DFT results

trigonal NaLiSn<sub>4</sub>O<sub>6</sub> (space group P-3m1), lattice parameters set to NaLiTi<sub>4</sub>O<sub>6</sub> values
functional: PBE
remark: doubtful
DOS within ~0.4 eV of E<sub>F</sub>: 0.277 states/eV per atom

monoclinic CuFeOS (space group Pm)
functional: BLYP
DOS within ~0.4 eV of E<sub>F</sub>: 0.493 states/eV per atom
maximum site-projected spin moment: 3.333 μB

tetragonal Hf<sub>2</sub>ZrNbO<sub>8</sub> (space group P-4m2), biaxially strained by +1% in the (110) plane
functional: PBEsol
remark: doubtful
DOS within ~0.4 eV of E<sub>F</sub>: 0.259 states/eV per atom

Ni4GeSi3 (space group P21), at 4 GPa
functional: PBEsol
DOS within ~0.4 eV of E<sub>F</sub>: 0.272 states/eV per atom

InB5P6 (space group Cm)
functional: PBEsol
DOS within ~0.4 eV of E<sub>F</sub>: 0.085 states/eV per atom

orthorhombic VO<sub>2</sub> (space group Pmc2<sub>1</sub>), +4.5% biaxial (001) strain at constant perpendicular cell length
functional: LDA
remark: not the ground state
DOS within ~0.4 eV of E<sub>F</sub>: 0.836 states/eV per atom
maximum site-projected spin moment: 0.858 μB

trigonal HfZr<sub>3</sub>Nb<sub>2</sub>N<sub>6</sub> (space group P3m1)
functional: PW91
DOS within ~0.4 eV of E<sub>F</sub>: 0.376 states/eV per atom

cubic NbAs<sub>2</sub> (space group Pa-3)
functional: PBE
DOS within ~0.4 eV of E<sub>F</sub>: 1.207 states/eV per atom
E − E(C2/m): 699.9 meV/atom

Ti4GeSi7 (space group C2), -1.2% uniaxial strain along [010]
functional: LDA
DOS within ~0.4 eV of E<sub>F</sub>: 0.347 states/eV per atom

orthorhombic TiV<sub>2</sub>NbO<sub>8</sub> (space group Cmm2)
functional: r²SCAN+rVV10
DOS within ~0.4 eV of E<sub>F</sub>: 0.283 states/eV per atom
electron spin polarization in an energy window around E<sub>F</sub>: 99.72 %
maximum site-projected spin moment: 1.506 μB

trigonal InBiTe (space group P3m1)
functional: revPBE
DOS within ~0.4 eV of E<sub>F</sub>: 0.526 states/eV per atom

cubic SrVO<sub>3</sub> (space group Pm-3m), spin-paired calculation
functional: SCAN
DOS within ~0.4 eV of E<sub>F</sub>: 0.331 states/eV per atom

orthorhombic Co<sub>3</sub>Ni<sub>2</sub>Si<sub>10</sub> (space group Immm)
functional: MS2
DOS within ~0.4 eV of E<sub>F</sub>: 0.198 states/eV per atom

monoclinic Mg<sub>2</sub>Ni (space group C2/m), 20 GPa
functional: PBEsol
DOS within ~0.4 eV of E<sub>F</sub>: 0.340 states/eV per atom
relative enthalpy ΔH vs. the P6222 polymorph: 511.3 meV/atom

tetragonal EuVSe<sub>4</sub> (space group I4<sub>1</sub>/amd)
functional: r2SCAN
remark: doubtful
DOS within ~0.4 eV of E<sub>F</sub>: 0.708 states/eV per atom
electron spin polarization in an energy window around E<sub>F</sub>: 80.15 %

hexagonal Laves phase ZrOs<sub>2</sub>, 3 GPa
functional: PBE
DOS within ~0.4 eV of E<sub>F</sub>: 0.908 states/eV per atom